First-principles data

gaseous Al(NCO)2, name: bis(isocyanato)aluminium
functional: binary-encounter-Bethe (BEB) theory on Hartree-Fock orbitals with an ωB97M-V threshold
remark: this method missed its lab check
peak electron-impact total ionization cross section (TICS): 10.5 Å²

gaseous AlMe2(NH2), name: amidodimethylaluminium
functional: binary-encounter-Bethe (BEB) theory on Hartree-Fock orbitals with an ωB97M-V threshold
remark: not checked against measurements
electron-impact ionization rate constant (Maxwellian EEDF, T_e = 2 eV): 2.8e-16 m³/s
electron-impact ionization rate constant (Maxwellian EEDF, T_e = 3 eV): 2.3e-15 m³/s

Nb_n cluster (n = 4) on silylated α-cristobalite SiO2(101) (OSiMe3 coverage 2.4 nm⁻², OH coverage 2.4 nm⁻²), lowest flat-lying form
functional: r2SCAN+rVV10
remark: may include a change of the surface itself; an atom lies within the surface
r_min(Nb-Nb) within the cluster: 2.31 Å
d_min to surface H: 2.09 Å
total Bader charge of the cluster: 1.51 e
net spin magnetisation of the cluster by Hirshfeld partitioning: 1.6 μB
cluster adhesion energy referenced to the unrelaxed gas-phase cluster in its supported shape (positive means bound): 2.68 eV

Ti5Si3 (P63/mcm), Os on Ti's site, the lowest of the inequivalent sites
functional: RPBE on r2SCAN geometries
remark: not checked against measurements
dissolution energy of Os with elemental bulk Os and Ti as reference states: 0.24 eV

Si-N cleavage reaction in the SiN_x wet etch by aqueous H3PO4 (model cluster SiF3-N(SiH3)2), 6 further explicit waters, etchant at 1 mol/L, associative path
functional: r2SCAN-D4/SMD//B3LYP-D4
remark: this method missed its lab check; ωB97M-V's Si-N barriers are far below those from measured etch rates
activation free energy at 25 °C (largest rise from the reactants or any earlier minimum): 33.2 kJ/mol
lg(k/s⁻¹) per bond from Eyring theory at 25 °C and c(etchant) = 1 mol/L: 7.0

unmodified tungsten (110), ordered monolayer of the carboxylic acid C12H25NO2 (R-COOH → RCOO* + ½ H2, R = 11-aminoundecyl), 4.72 molecules per nm², 1 per cell
functional: optB88-vdW on rev-vdW-DF2 geometries
remark: not checked against measurements; noisy by about 0.05 eV
substrate workfunction (WF) before SAM deposition: 5.07 eV

gaseous BCl2(PH3), name: dichloro(phosphine)boron
functional: binary-encounter-Bethe (BEB) theory on G0W0 levels//ωB97X-D3(BJ)
remark: not checked against measurements
total cross section for ionization by electron impact at 8 eV: 0.264 Å²
total cross section for ionization by electron impact at 10 eV: 0.654 Å²
total cross section for ionization by electron impact at 12 eV: 1.20 Å²
total cross section for ionization by electron impact at 15 eV: 2.95 Å²
total cross section for ionization by electron impact at 20 eV: 6.42 Å²
total cross section for ionization by electron impact at 30 eV: 10.9 Å²

hafnium mononitride (HfN) (#225), La diffusing by the vacancy mechanism, on Hf's site, paired with a vacancy of Hf, rich limits set by the pure elements or spontaneous vacancies, ignoring other compounds
functional: PBEsol on r2SCAN geometries
remark: the same calculation in r2SCAN missed its lab check; diffusion in real samples may be far faster
Hf-rich activation energy for diffusion via equilibrium vacancies: 6.48 eV
N-rich activation energy for diffusion via equilibrium vacancies: 4.59 eV

F-43m SiGe containing 3.7×10²⁰ cm⁻³ of S_Si defects (1.56% of Si sites), ordered alloy, periodic array of neutral dopants, at the undoped r2SCAN lattice, site symmetry -43m, no spin-orbit coupling
functional: TASK on r2SCAN geometries
remark: not checked against measurements; another form is close in energy, and other methods may prefer it; its carriers are neither clearly free nor bound
L-valley energy relative to the conduction band minimum in the undoped host: 0.541 eV

the reaction (CH3)2NNH2* → N(CH3)2* + NH2* on Pt(111)
functional: r2SCAN+rVV10//rev-vdW-DF2
remark: not checked against measurements
reaction energy at infinite separation of the adsorbed species: -0.56 eV

splitting of GaCl2(H2O)-OGa(OH)2(H2O) (Ga2O3 model cluster) at the Ga–O bond by H2O2 (its O–O bond remaining unbroken) under aqueous conditions, 3 further explicit waters, etchant at 1 mol/L, a path on which the metal first binds the new group
functional: ωB97M-V/C-PCM//B3LYP-D4
remark: this method missed its lab check; includes the metal's uptake of water; the metal may hold too few waters; forms with a further bridge, which can be much lower, were left out
Gibbs energy change ΔG for forming the prereaction complex from the separated reactants at 25 °C: -8.6 kJ/mol
Gibbs energy of activation for TS1 measured from the separated reactants (Ga-O formation and H transfer, 25 °C): 2.1 kJ/mol
ΔG(INT) relative to isolated reactants (bond unbroken, new metal-bound group other than H₂O, T = 25 °C): -7.9 kJ/mol
Gibbs free energy of TS2 (Ga–O bond cleavage) relative to the separated reactants at 25 °C: 18.0 kJ/mol
Gibbs energy ΔG of the post-reactive complex relative to the reactants at infinite separation (25 °C): 6.8 kJ/mol

the reaction Al(CH3CH(CH2)CH3)2(acac)* → Al(CH3CH(CH2)CH3)2* + acac* on Al/Cu-terminated η2-CuAl(001) (axes b < c < a), acac: acetylacetonate
functional: r2SCAN+rVV10//rev-vdW-DF2
remark: this method puts whole depositions too far uphill
reaction energy at infinite separation of the adsorbed species: 0.88 eV

gas-phase dissociative ionization e⁻ + Ge(hmds)(OH) → Ge(hmds)⁺ + OH + 2 e⁻, hmds: bis(trimethylsilyl)amido
functional: PBE0-D3(BJ)//ωB97X-D3(BJ)
remark: not checked against measurements
thermochemical threshold at 0 K: 9.88 eV

an extra N atom in amorphous TiN, in one cell, at the highest saddle of the easiest endless path, with nearby atoms N 1.72, Ti 1.92, Ti 2.04, Ti 2.14 Å away, without zero-point energy
functional: DFT (r2SCAN)
remark: not checked against measurements; exchange with the host's own atoms wasn't searched, and may be easier; for H in metallic glasses such barriers are mostly above the measured ones; a learned potential made the glass
activation energy Q_p for permeation from gaseous N2 on a per-atom basis: 0.95 eV

Ca-substituted polar orthorhombic HfO2 with Ca on 3.12% of cation sites, having compensating vacancies on 1.56% and uncompensated vacancies on 3.12% of its O sites, stress-free, one quasi-random Hf31CaO61 cell
functional: r2SCAN+rVV10
average effective coordination number of Ca: 5.9
mean bond length around Ca: 2.291 Å
average effective coordination number of Hf: 6.4
mean bond length around Hf: 2.125 Å
average effective coordination number of O: 3.4
mean bond length around O: 2.127 Å

Y- and H-doped o-Hf0.5Zr0.5O2 (Pca2₁), Y on 6.25% of cation sites and H on 3.12% of anion sites, stress-free, one quasi-random Hf15Zr15Y2O62H2 cell
functional: DFT-PBEsol
remark: not checked against measurements
direction-averaged optical permittivity: 5.29

diamond (carbon), substitutional Hf (Hf_C), charge +1, spin 1/2, about Cs symmetry, nucleus: C with 4 C at 1.51 to 1.55 Å, 2.22 Å from the atom with the most spin, mean of 2 alike
functional: r2SCAN on HSE06 geometries
remark: in a test radical the isotropic part was over 25% off the all-electron value
isotropic ¹³C hyperfine coupling constant: 25.7 MHz
axial component b of the carbon-13 hyperfine tensor (A∥ = a + 2b): 4.62 MHz

polar Pca2₁ phase of HfO2 with 6.25 cat.% Sr and compensating vacancies on 3.12% of O sites, clamped to the polar phase's (001) plane at -2% biaxial strain, in its own lowest orientation, one quasi-random Hf30Sr2O62 cell
functional: DFT-PBEsol
remark: not checked against measurements
calculated energy band gap (counting any defect levels): 3.64 eV

pristine (10-10) facet of β-phase Si3N4, C atom (in CH3Al; bonded to 3 H and Al) of reacted AlMe3 (split into CH3Al (on N) and 2 × CH3 (on Si)), coverage 0.76 per nm²
functional: r2SCAN+rVV10
remark: other products may be lower
d_C-H: 1.09 Å
d_C-Al: 1.93 Å
Δz above the uppermost heavy atom of the adsorbate-free surface: 3.0 Å

amorphous In-Ga-Zn oxide (In:Ga:Zn = 3:2:1), O atom (bonded to 2 In and 1 Zn; to 3 In and 1 Zn without the defect; 3.96 Å from the defect) at an O vacancy holding one H (charge -1; as H on metal; the missing O was bonded to 2 In and 1 Ga; nearest metals Ga at 1.9 Å, In at 2.3 Å, In at 2.3 Å, In at 3.3 Å and In at 3.5 Å)
functional: LAK on r2SCAN geometries
remark: such values missed their lab check; a learned potential made the glass; it may ionize in a larger cell; metals trap two of the electrons, and in HSE06 such forms are almost never as stable as charge +1
¹⁷O quadrupolar coupling constant C_Q: 4.47 MHz

the gas-phase oxidative addition Ir(EtCp) + Cl2 → Ir(EtCp)Cl2
functional: PBE0-D3(BJ)//ωB97X-D3(BJ)
remark: the same calculation in ωB97M-V missed its lab check on transition metals' reaction enthalpies; strong spin-orbit coupling is left out
ΔH of reaction at 298 K: -593.9 kJ/mol

Si(100)-p(2×2) (clean, buckled dimers), Hf atom (bonded to 4 N, and to 2 Si of the surface) of intact adsorbed Hf(NEtMe)4, coverage 0.42 per nm²
functional: PBEsol ΔSCF on r2SCAN+rVV10 geometries
remark: its lab check passed, but had no case like this; its calibration, in a metal, may not carry over; less sure, as electrons probably drifted into a level that the hole pulls down; less sure for a transition metal in a compound
Hf 4f7/2 core-level binding energy (CLBE, from the surface's pre-adsorption vacuum level, aligned to one measured peak): 20.79 eV

alpha-aluminum oxide, Al-site Y next to a missing O atom (Y_Al–v_O), net spin 0 μB at charge 0 and 1 μB at charge -1
functional: DFT (r2SCAN)
configuration-coordinate difference ΔQ between the q = 0 and q = -1 equilibrium geometries: 1.91 amu^½ Å
maximum atomic displacement between charge states 0 and -1: 0.18 Å

amorphous Ga-Zn oxide (Ga:Zn = 2:1), Ga atom (bonded to 4 O; 2.75 Å from the defect) at interstitial H (charge +1; as a hydroxyl; nearest metals Ga at 2.5 Å, Ga at 2.6 Å, Ga at 2.7 Å, Zn at 2.9 Å and Ga at 2.9 Å)
functional: HSE06 on r2SCAN geometries
remark: such values missed their lab check; a learned potential made the glass; includes a lasting rearrangement of the glass
⁷¹Ga quadrupole coupling constant (C_Q): 7.4 MHz